Computed values

Ti-Cr-Ni-Al compound TiCrNiAl (space group F-43m, #216), +1.2% uniaxial strain parallel to [001] / hybrid DFT (HSE06) / max. atomic spin moment m_s 3.767 Bohr magnetons / E_strained − E_unstrained 0.616 meV/atom / uniaxial normal stress (compression negative) 1.169 GPa
BiCrF6 (bismuth chromium fluoride) (space group R-3, #148) / PBEsol+U / max. atomic spin moment m_s 2.891 Bohr magnetons
Mg2MnHgTe4 (space group P3m1), on the lattice of Mg2CdHgTe4 / hybrid DFT (HSE06) / max. atomic spin moment m_s 4.695 Bohr magnetons
LuCoF6 (lutetium cobalt fluoride) (space group R-3, #148) / hybrid DFT (HSE06) / max. atomic spin moment m_s 3.350 Bohr magnetons